Crystal, System, Theory, Remark, Result
interstitial H near the interface of amorphous ZrO2 on amorphous Al2O3, "2.7 Å into the amorphous Al2O3 from interface 1, bonded to 1 O at charge +1, bonded to 1 Al at charge -1", r²SCAN, one site in one model; the same calculation in HSE06 missed its lab check, transition level above valence band of amorphous ZrO2 (+1/-1) 3.37 eV
hydrogen interstitial close to the amorphous ZrO₂/amorphous SiO₂ interface, "distance to interface 1 = 0.8 Å, in a-SiO₂, CN(O) = 1 at q = +1, CN(Zr) = 1 at q = -1", HSE, "one site in one model; a metastable level; includes a wider rearrangement of the stack; the H stays a proton, with its electrons on the stack's own atoms; not converged with the cell's size; this method missed its lab check", transition level above valence band of amorphous ZrO2 (0/-1) 2.65 eV; transition level below conduction band of amorphous ZrO2 (0/-1) 2.41 eV; transition level above valence band of amorphous SiO2 (0/-1) 3.42 eV; transition level below conduction band of amorphous SiO2 (0/-1) 4.05 eV